Computed values

compound & space group & case & functional & result \\
\hline
Ga₅Al₃Se₇S & P3m1 & at a pressure of 2 GPa & DSH & theoretical lowest direct band-gap energy E_dir 2.204 eV \\
VMo₄Sn & Cmmm & - & r2SCAN & a 4.429 Å; b 13.22 Å; c-axis lattice parameter 3.277 Å; calculated density 9.575 g/cm³; average nearest-neighbor distance ⟨dNN⟩ 2.719 Å; minimum first-shell coordination distance d_min of Mo 2.700 Å \\
Ba₂SrY₃Ag₃Sn₃ & Imm2 & (100) plane strained biaxially by -1% & HSE06 & average volume per atom 29 Å³/atom \\
InBi & P4/nmm & +1% uniaxial strain along [110] & r²SCAN-L & theoretical bandgap 0.0 eV \\